Simulation summary

According to HSE06, Rb2MgHgF6 (Fm-3m) has a theoretical Eg^dir of 5.15 eV.
According to HSE06, ClO2F (P1) has a theoretical Eg^dir of 5.49 eV.
According to r2SCANh, Lu2MgTiO6 (Ibca) has a theoretical Eg^dir of 4.19 eV, a mass per unit volume of 7.11 g/cc and an E_hull (compound itself excluded from the hull) of 90 meV per atom.
At the r2SCAN+rVV10 level, Na2GdAcTe4 (Cccm) shows a theoretical Eg^dir of 1.68 eV.
At the HSE06 level, LaSn2IBr6 (P21) shows a theoretical Eg^dir of 3.60 eV.
According to r2SCAN+U, Cd2VO3(PO4) (P21) has a theoretical Eg^dir of 3.47 eV.
According to HSE06, Ba2InOsO6 (Fm-3m) has a theoretical Eg^dir of 2.63 eV.
At the HSE06 level, AlB3O6 (P-31m) shows a theoretical Eg^dir of 8.13 eV.